First-principles data

Calculations on the reaction Sn-O-H* + Hf(NMe2)4 → Sn-O-Hf(NMe2)3* + HNMe2 (next cycle's ligand exchange; following O-H* + SnCl4 → O-SnCl3* + HCl and then O-SnCl3* + H2O → O-SnCl2(OH)* + HCl and then O-SnCl2(OH)* + H2O → O-SnCl(OH)2* + HCl and then O-SnCl(OH)2* + H2O → O-Sn(OH)3* + HCl; the grafted Sn is bonded to one O and one OH of the surface) on silanol-terminated SiO2(101) in the α-cristobalite structure, αOH = 4.9 OH/nm² (single silanols only) (1.63 nm² surface cell) with r2SCAN+rVV10 (remark: this method missed its lab check on barriers; a lower path may exist; other bonds change too) yield an activation barrier (from the adsorbed state) of 0.31 eV, a transition-state energy (relative to the separated reactants) of -2.31 eV, a reverse barrier (from the adsorbed products) of 0.96 eV and an overall barrier (largest rise from any state to a later one, desorption included) of 1.62 eV.